At the HSE06 level, tetragonal scandium tantalate (ScTaO4) in I4_1md, #109 shows a calculated energy gap of 4.8 eV.

According to revTPSS, tetragonal ZnBe2Pt2 in P4/mbm, #127 has a calculated energy gap of 0.0 eV.